Task: estimate the r²SCANh, of the electrons alone, at long wavelengths result for rhombohedral ZnTiMoO<sub>6</sub> [R3].
Answer: optical anisotropy Δn 0.351 and refractive index (RI) 2.160